First-principles data

Crystal; Case; Functional; Remark; Result
gaseous Sn(NEtMe)2; name: bis(ethylmethylamido)tin; binary-encounter-Bethe (BEB) theory on Hartree-Fock orbitals with an ωB97M-V threshold; this method missed its lab check; maximum of the total ionization cross section σ_ion(E) for electron collisions 25.0 Å²
amorphous Ga-Zn oxide (Ga:Zn = 1:5); Zn atom (bonded to 4 O at 1.92 to 2.06 Å), defect-free, quenched sample 7; r2SCAN with semicore states; "such values missed their lab check; a learned potential made the glass"; nuclear quadrupole coupling constant C_Q of ⁶⁷Zn -12.9 MHz